First-principles data

GeSe2 with an amorphous structure, one N2 molecule, diffusion bottleneck in a single cell, its center 2.51 Å from the closest atom of the guest-free glass, closest contact d(N–Se) = 3.03 Å by transition-state theory on r²SCAN+rVV10 (remark: not checked against measurements; a learned potential made the glass; the top is approximate, as no saddle converged; uncertain by an order of magnitude or more; a real film may be far more permeable) => decimal logarithm of the permeability P (mol m⁻¹ s⁻¹ Pa⁻¹) of that simulation cell in the dilute-gas limit at 25 °C -24.7, decimal logarithm of the permeability P (mol m⁻¹ s⁻¹ Pa⁻¹) of that simulation cell in the dilute-gas limit at 200 °C -21.0, decimal logarithm of the permeability P (mol m⁻¹ s⁻¹ Pa⁻¹) of that simulation cell in the dilute-gas limit at 400 °C -19.0
amorphous Ga2O3, one Ne atom, at one cell's bottleneck, in a ring of 6 Ga and 6 O atoms, centred 0.73 Å from the nearest atom of the undisturbed glass, closest contact Ne to Ga 2.31 Å by transition-state theory on r²SCAN+rVV10 (remark: not checked against measurements; a learned potential made the glass; bonds of the glass change; the barrier is only a lower bound for its path; one of the path's saddles is unconfirmed, so the barrier may be too low; a lower path may be missing; uncertain by an order of magnitude or more; a real film may be far more permeable) => decimal logarithm of the permeability P (mol m⁻¹ s⁻¹ Pa⁻¹) of that simulation cell in the dilute-gas limit at 25 °C -63.2, decimal logarithm of the permeability P (mol m⁻¹ s⁻¹ Pa⁻¹) of that simulation cell in the dilute-gas limit at 200 °C -45.0, decimal logarithm of the permeability P (mol m⁻¹ s⁻¹ Pa⁻¹) of that simulation cell in the dilute-gas limit at 400 °C -35.7
amorphous As2Se3, one HF molecule, at one cell's bottleneck, centred 1.81 Å from the nearest atom of the undisturbed glass, closest contact H to Se 2.14 Å by transition-state theory on r²SCAN+rVV10 (remark: not checked against measurements; a learned potential made the glass; a lower path may be missing; uncertain by an order of magnitude or more; a real film may be far more permeable) => decimal logarithm of the permeability P (mol m⁻¹ s⁻¹ Pa⁻¹) of that simulation cell in the dilute-gas limit at 200 °C -17.5, decimal logarithm of the permeability P (mol m⁻¹ s⁻¹ Pa⁻¹) of that simulation cell in the dilute-gas limit at 400 °C -16.5